Ba₃HfSe₅ in P4/mbm by r2SCAN -> density 5.56 g cm⁻³, formation energy ΔE_cp relative to the most competing phases 67 meV atom⁻¹, cohesive energy of the solid 4.87 eV atom⁻¹
CuBiSb₂ in P3̄ by r²SCAN+rVV10 -> atomic volume 27.2 Å³/atom
Y₆Fe₃Ni in R3̄m by r2SCAN -> bulk modulus B_0 44 GPa
WNiBe in Pnma, (210) surface, no spin by r2SCAN -> E_vac − E_F 4.92 eV
Ga₂ZrO₅ in P2/c by r2SCAN -> atomic volume 10.5 Å³/atom
Ni₃Cu in Pm3̄m by r2SCAN -> modulus of rigidity (G) 88 GPa, Young's modulus of elasticity 231 GPa
Be₂AlO₂N in R3m by r2SCAN -> formation enthalpy -2.42 eV atom⁻¹
BaAl₂ZrO₆ in C2/c by r2SCAN -> formation enthalpy -3.42 eV atom⁻¹